First-principles data

When an O vacancy in amorphous In-Zn oxide (In:Zn = 1:1) is calculated with r2SCAN (remark: a learned potential made the glass; not checked against measurements; the RPA puts such levels lower in energy; some of its traps are shallow in r2SCAN, and may ionise in a larger cell), the std. dev. over samples of the +2/0 transition energy level, most stable site for each charge is 0.14 eV.